First-principles data

With HSE06 with independent particles, at long wavelengths, we obtain for BaNiO6SrW (space group F-43m, No. 216) (wavelength: 589) a static refractive index (HSE06, independent-particle approximation) of 2.11 and a zero-frequency IPA birefringence from the HSE06 band structure of 0.000.
With r²SCAN+rVV10, we obtain for Cu2TaPdTe4 (space group P-42m) an E_f of -0.28 eV/atom.
With a fit to the RPA's screening (on r²SCAN's bands), we obtain for Mg2CdZnO4 (space group I-42m) a screening wave vector of 1.35 Å⁻¹.
Calculations on Li16Fe8CrB7O32 (space group P1) with r²SCAN+U yield a mass per unit volume of 3.23 g/cc and an energy relative to the most stable decomposition products of 79 meV per atom.
With RPA on RPBE's orbitals, for r²SCAN+rVV10's lowest face, we obtain for Sc4Al2O (scandium aluminum oxide) (space group I4/mmm, No. 139) a RPA surface energy of 0.91 J/m².
Calculations on YMgCu4 intermetallic (space group F-43m, No. 216) with RPBE yield a H adsorption energy (RPBE) of -0.381 eV, an E_ads of CO (RPBE) of -1.36 eV and a RPBE adsorption energy difference ΔE_H − ΔE_CO of 0.98 eV.
With r²SCANh, we obtain for Y8Sc18VN27 (yttrium scandium vanadium nitride) (space group C2/m, No. 12) a mass per unit volume of 4.91 g/cc and an energy relative to the most stable decomposition products of 63 meV per atom.
With r²SCAN, we obtain for Hf3Zr2Ni2 intermetallic (space group C2/c, No. 15) a V/N of 19.5 Å³/atom.
With r²SCAN, we obtain for the (10-10) surface of Bi3Cd5O12 (space group P-62m) a WF of 5.52 eV.
With r²SCAN+rVV10, we obtain for Ta3Sb5O15 (space group Pnc2) a V/N of 14.4 Å³/atom.
With HSE, we obtain for CaCu2O4 (space group I41/a) a theoretical direct gap E_g^dir of 2.33 eV, a mass per unit volume of 5.01 g/cc and an energy relative to the most stable decomposition products of 29 meV per atom.
Calculations on Ti6ON2 (space group Pnnm) with r²SCAN+rVV10 yield a net spin moment of 0.00 μB per atom.
With r²SCAN, we obtain for a neutral O vacancy in CaBi2Ta2O9 (space group Cmc21) a vacancy-induced Δμ_tot of 0.00 μ_B.
With learned potential, on a structure that it relaxed and DFT didn't, we obtain for the (001) surface plane of Bi4InS7 (bismuth indium sulfide) (space group Cm, No. 8) a machine-learning force field (MLFF) adsorption energy ΔE_ads of O at a geometry relaxed only with the MLFF of 0.56 eV.
With r²SCAN, we obtain for Ba5O11Ru2 (space group C2/c, No. 15) a mass per unit volume of 6.34 g/cc, an energy relative to the most stable decomposition products of -27 meV per atom and a cohesion energy of 5.27 eV/atom.
Calculations on Ca3AlN3 (calcium aluminum nitride) (space group P21/c, No. 14) with r²SCAN yield a mass per unit volume of 3.09 g/cc, an energy relative to the most stable decomposition products of -8 meV per atom and a cohesion energy of 4.67 eV/atom. In the lab, it shows a density of 2.993 g/cm³ (monoclinic, single crystal, calculated from X-ray cell).
Calculations on CuIIn2S3 (space group P1, No. 1) with HSE yield a theoretical bandgap energy of 1.91 eV.
With HSE, we obtain for ClGdH2O2 (space group P21/m, No. 11) a theoretical direct gap E_g^dir of 6.37 eV.
With HSE, we obtain for CLaO (space group C2/m, No. 12) a net spin moment of 0.00 μB per atom.
With r²SCAN+rVV10, we obtain for the (201) surface plane of matteuccite (NaHSO4·H2O) a γ_surf of 0.37 J/m².
With r²SCAN, we obtain for pyrochlore Gd2Mo2O7 a V/N of 12.6 Å³/atom.
With r²SCAN, we obtain for CaZrO3 (calcium zirconium oxide) (space group R-3, No. 148) a modulus of rigidity of 63 GPa and a Young's modulus E of 164 GPa. When CaZrO3 (Pnma) is measured, the Young's modulus is 180 GPa (ceramic).
Calculations on Zr4Ni2N (zirconium nickel nitride) (space group Fd-3m, No. 227) with GGA-PBEsol yield a modulus of rigidity of 70 GPa and a Young's modulus E of 183 GPa.
Calculations on Ba6Mg11F34 (barium magnesium fluoride) (space group P-1, No. 2) with r²SCAN yield an E_f of -3.97 eV/atom.